DFT results

At the DFT-PBEsol level, MoSr$_3$S$_6$ [P2$_1$/c] shows a volume of 24.2 Å³/atom. At the RPA@r2SCAN level, Hf$_2$ScN$_3$ [P$\bar{3}$m1] shows an energy of formation of -1.92 eV/atom. According to DFT-PBEsol, Ga$_2$B$_3$N$_5$ [Cm] (-1.5% (010) biaxial strain) has a volume of 7.6 Å³/atom. At the PBEsol+DMFT level, Co2Au3In2Bi [Pmm2] (at 12 GPa) shows a largest lasting moment of a d shell in the paramagnet of 0.615 μB, a largest instantaneous moment of a d shell of 1.471 μB and a mass enhancement of the quasiparticles of 2.015. According to r2SCAN+rVV10, W$_3$VS$_4$Te$_4$ [P3m1] has an energy of formation of -0.37 eV/atom. According to DFT-r2SCAN, Hg$_2$CdMgTe$_4$ [P4mm] has an energy of formation of -0.35 eV/atom. According to DFT-PBEsol, FeCrB$_4$ [P6/mmm] has an elastic constant C13 of 165.0 GPa, an elastic constant C33 of 362.0 GPa, an elastic constant C44 of 137.3 GPa, a largest spin moment on one atom of 1.252 μB, a Poisson's ratio (Hill average) of 0.266 and a longitudinal speed of sound in a polycrystal of 9.110 km/s. According to DFT-HSE06, Na2Li4UO6 [P-3m1] has a density of 3.934 g/cm³, a mean distance to the nearest neighbour of 2.110 Å, a lattice constant a of 5.998 Å, a lattice constant c of 5.524 Å and a mean distance from the Na site to its 3 nearest neighbours of 2.220 Å.